r²SCAN+SOC run on Cu5In (C2/m, monoclinic), +3% biaxial strain in the (001) plane, other dimensions held finished: density of states within about 0.2 eV of the Fermi level = 0.311 states/eV per atom
WC run on Ag2CuSbTe4 (I-42m, tetragonal), +2% uniaxial strain along [100] finished: density of states within about 0.2 eV of the Fermi level = 0.448 states/eV per atom
LDA run on ordered PbSi0.5Ge1.5 (Cm, monoclinic), at 4 GPa finished: density of states within about 0.2 eV of the Fermi level = 0.042 states/eV per atom
PBEsol run on ordered Hf0.5Ti0.5Nb4 (Cmmm, orthorhombic), +4.5% biaxial strain in the (010) plane, other dimensions held finished: density of states within about 0.2 eV of the Fermi level = 1.638 states/eV per atom, energy relative to the unstrained cell = 66.68 meV/atom, mean in-plane stress, positive in tension = 12.14 GPa